Calculated properties

Calculations on A15 Ta3Ge (space group #223) with DFT (PBE) yield a density of states within about 0.4 eV of the Fermi level of 0.878 states/eV per atom.
With WC, we obtain for the neutral niobium vacancy in Nb1 O4 V1 (space group #14) (36-atom cell) a density of states within about 0.4 eV of the Fermi level of 0.347 states/eV per atom, a spin polarisation near the Fermi level of 85.06 %, a net spin moment of the cell of 7 μB and a largest spin moment on one atom of 1.508 μB.